DFT results

Crystal, Space group, Theory, Valence-band spin splitting Δv [meV], VB spin-splitting coefficient α [eV Å], Spin splitting ΔCB [meV], Spin-splitting parameter α of the conduction band [eV Å]
C3H12B5NO10, P-1, r²SCAN + spin-orbit coupling, 0.00, 0.00, 0.00, 0.00